First-principles data

We ran PBEsol+DMFT on Ta3MoO6 (R3) (on the lattice of V3MoO6) and found that its maximum long-time d-shell magnetic moment in the paramagnetic phase is 0.211 μ_B, its largest equal-time local magnetic moment of any d shell is 1.573 μ_B and its m*/m_band is 1.074.